DFT results

Compound  Space group  System  Functional  Remark  Result  lab value
layered hexagonal aluminum nitride(10-10) slab  -  8.6 Å film  HSE06@PBE  -  electron affinity 2.71 eV  AlN (P63mc): electron affinity = 1.9 eV
Si3H  -  ultrathin sheet, with Br for the outermost H  PBE0@PBE  -  E_vac − E_VBM 6.02 eV  -
Sn2GeSe6  P-31m  ultrathin sheet, 1 layer  PBE+D3(BJ)  -  E_vac − E_VBM 5.82 eV  -
ordered SrHf0.5Ti0.5O3  I4/m  Bi dopant on a Ti site, 1 in 4  DFT (PBEsol)  doubtful  net spin magnetic moment per cell 0.108 μ_B; highest spin magnetic moment among all atomic sites 0.024 μ_B  -
ordered PbHf0.5Zr0.5O3  R3m  -  DFT (PBEsol)  -  calculated largest Eg near the Fermi energy 2.992 eV; calculated energy separation between the highest filled and lowest empty states 2.992 eV  -
ilmenite-type MgGeO3  R-3  (0001) surface, 13.8 Å film  PBE+rVV10L  -  E_vac − E_VBM 5.82 eV  -
ordered In0.5Ga0.5Sb(11-20) slab  P3m1  8.9 Å film  PET-OMAD-S (machine-learned potential)  -  surface energy σ 0.39 J m⁻²  -
B1 sodium chloride(0 0 1) slab  -  14.0 Å film  CHGNet 0.3.0 (machine-learned potential)  -  surface energy σ 0.12 J m⁻²  surface energy = 0.3 J/m² ((001) face, extrapolated to 0 K, cleavage or contact angle)
CuMn3As2  P4mm  -  DFT (PBEsol)  -  DOS near EF (about ±0.4 eV) 0.631 states/eV per atom; electron spin polarization in an energy window around EF -27.80 %; highest spin magnetic moment among all atomic sites 3.066 μ_B  -
zinc silicon nitride (ZnSiN2)  R3m  neutral Li interstitial, 28-atom cell, from the pure elements  DFT (PBE)  -  ΔEf 0.53 eV  -
Ga3In4P6As  Cm  Pb dopant on an In site (site 3 of 4), 12.5% Pb  DFT (PBEsol)  -  lattice parameter a 17.71 Å; lattice constant b 4.047 Å; lattice constant c 9.996 Å; mean distance between the dopant and its 4 nearest neighbours 2.679 Å; per-atom volume change ΔV/V0 1.683 %  -
rhombohedral Sb2Te3  R-3m  neutral Te vacancy (3-fold site), under +3% of biaxial strain in the (0001) plane, 35-atom cell, Te-rich  PET-OMat-S+D3(BJ) (machine-learned potential)  -  ΔEf 1.37 eV  -